formula, symmetry, functional, remark, ΔE_mix vs. R3m CsIrS2 and R3m RbIrS2 [meV atom⁻¹]
CsRb2Ir3S6, Cm, r²SCAN+SOC, doubtful: it includes the strain energy of another functional's geometry, 3.697